First-principles data

The reaction N-Zr(C5H5)(NH2)2* + NH3 → N-Zr(NH2)3* + CpH (co-reactant's ligand exchange; following N-H* + ZrCp(NMe2)3 → N-Zr(C5H5)(NMe2)2* + HNMe2 and then N-Zr(C5H5)(NMe2)2* + NH3 → N-Zr(C5H5)(NH2)(NMe2)* + HNMe2 and then N-Zr(C5H5)(NH2)(NMe2)* + NH3 → N-Zr(C5H5)(NH2)2* + HNMe2; the grafted Zr is bonded to one NH of the surface) on NH₂/NH-terminated β-Si₃N₄(0001) (6.0 and 6.0 nm⁻², respectively) (1.50 nm² cell) was studied in r2SCAN+rVV10, where its Hirshfeld partial charge of the reacting N at the TS equals -0.34 e, its Hirshfeld partial charge of the reacting H at the TS equals 0.04 e, its post-reaction HOMO level of the slab relative to E_vac (any gaseous by-product removed) equals -4.39 eV, its vacuum-referenced LUMO level of the slab after the step and desorption of any gaseous product equals -0.77 eV and its shift in the cell's dipole toward the vacuum after the step and purge of any gaseous product, referenced to the pre-step surface equals -0.01 e Å.